Simulation summary

We ran DFT-LDA on Al2 Fe1 Mn1 Sn2 (P-4m2, tetragonal) (biaxially strained by -3.6% in the (001) plane) and found that its electronic DOS in a window of about ±0.2 eV centered on the Fermi energy is 0.721 states/eV per atom, its spin polarization P close to the Fermi level is -52.04 % and its max. atomic spin moment m_s is 1.951 Bohr magnetons.

We ran DFT (PBEsol) on Au1 I1 Te2 (Pmma, orthorhombic) (-0.8% [010] uniaxial strain) (remark: doubtful) and found that its electronic DOS in a window of about ±0.2 eV centered on the Fermi energy is 0.110 states/eV per atom.

We ran PW91 on AgCu2Au (P3m1) (-2.4% biaxial strain in the (10-10) plane) and found that its electronic DOS in a window of about ±0.2 eV centered on the Fermi energy is 0.287 states/eV per atom and its ⟨v_F⟩ is 11.30 10⁵ m/s.

We ran PBE+SOC on Bi2 Cd1 (P6/mmm, hexagonal) (fixed TlBi2 cell) and found that its electronic DOS in a window of about ±0.2 eV centered on the Fermi energy is 0.633 states/eV per atom and its ⟨v_F⟩ is 7.067 10⁵ m/s.